Computed values

Within B2GP-PLYP-D3(BJ)//ωB97X-D3(BJ), the gas-phase ion-pair formation e⁻ + B(SiMe3)Cl2 → BCl2⁻ + SiMe3⁺ + e⁻ (remark: not checked against measurements) is found to have a thermochemical threshold energy at 0 K of 8.74 eV.
the gas-phase ion-pair formation e⁻ + Re(OMe) → Re⁺ + OCH3⁻ + e⁻ was studied in PBE0-D3(BJ)//ωB97X-D3(BJ) (remark: not checked against measurements), where its thermochemical threshold energy at 0 K equals 8.93 eV.
Within ωB97M-V//ωB97X-D3(BJ), the electron-attachment-induced cleavage of vapor-phase MoClBr into neutral MoCl and the atomic bromine anion (remark: not checked against measurements) is found to have a thermochemical threshold energy at 0 K of 0.03 eV.
Within ωB97M-V//ωB97X-D3(BJ), dissociative electron ionisation of an isolated MoOF4 molecule into MoF4⁺, atomic oxygen and 2 outgoing electrons (remark: not checked against measurements; unsure, as CCSD(T) disagrees) is found to have a thermochemical threshold energy at 0 K of 15.13 eV.
Within ωB97M-V//ωB97X-D3(BJ), dissociative electron ionisation of an isolated ReO2F2 molecule into ReO2F⁺, atomic fluorine and 2 outgoing electrons (remark: not checked against measurements) is found to have a thermochemical threshold energy at 0 K of 14.47 eV.
Within ωB97M-V//ωB97X-D3(BJ), the gas-phase dissociative electron attachment e⁻ + MoCp → Mo + Cp⁻ (remark: not checked against measurements) is found to have a thermochemical threshold energy at 0 K of 0.59 eV.
Within CCSD(T)//ωB97X-D3(BJ), the gas-phase dissociative electron attachment e⁻ + SiHMe2Cl → SiMe2Cl + H⁻ (remark: not checked against measurements) is found to have a thermochemical threshold energy at 0 K of 3.26 eV.
Within r²SCAN-D4//ωB97X-D3(BJ), the gas-phase dissociative electron attachment e⁻ + Ga(OMe) → Ga⁻ + OCH3 (remark: not checked against measurements; an atom's spin-orbit lowering may be too small) is found to have a thermochemical threshold energy at 0 K of 3.53 eV.
the ionizing electron–SiF2(OSiH3) collision in the gas phase that yields the SiF2 cation, a neutral SiH3O fragment and 2 free electrons was studied in CCSD(T)//ωB97X-D3(BJ) (remark: not checked against measurements), where its thermochemical threshold energy at 0 K equals 14.45 eV.
Within r²SCAN-D4//ωB97X-D3(BJ), the electron-attachment-induced cleavage of vapor-phase SOF4 into neutral SOF3 and the atomic fluorine anion (remark: not checked against measurements) is found to have a thermochemical threshold energy at 0 K of 0.25 eV.
dissociative electron ionisation of an isolated IrF5 molecule into IrF4⁺, atomic fluorine and 2 outgoing electrons was studied in PBE0-D3(BJ)//ωB97X-D3(BJ) (remark: not checked against measurements; a ground state's spin is unsure), where its thermochemical threshold energy at 0 K equals 13.94 eV.
Within B2GP-PLYP-D3(BJ)//ωB97X-D3(BJ), the electron-attachment-induced cleavage of vapor-phase MnF4 into neutral MnF3 and the atomic fluorine anion (remark: not checked against measurements) is found to have a thermochemical threshold energy at 0 K of -1.06 eV.
the gas-phase dissociative electron attachment e⁻ + As(vinyl)3 → As(vinyl)2⁻ + C2H3 was studied in B2GP-PLYP-D3(BJ)//ωB97X-D3(BJ) (remark: not checked against measurements), where its thermochemical threshold energy at 0 K equals 1.59 eV.
Within PBE0-D3(BJ)//ωB97X-D3(BJ), electron ionization of gaseous Si(CF3)Cl2 with neutral loss of SiCl2 to leave CF3⁺ and 2 free electrons (remark: not checked against measurements) is found to have a thermochemical threshold energy at 0 K of 10.82 eV.
Within r²SCAN-D4//ωB97X-D3(BJ), the fragmentation of an isolated ZnH(SH) molecule into ZnH⁻ and SH upon electron attachment (remark: not checked against measurements) is found to have a thermochemical threshold energy at 0 K of 2.86 eV.
the gas-phase dissociative electron attachment e⁻ + AlCl2(OCH2CF3) → AlCl(OCH2CF3)⁻ + Cl was studied in r²SCAN-D4//ωB97X-D3(BJ) (remark: not checked against measurements), where its thermochemical threshold energy at 0 K equals 2.94 eV.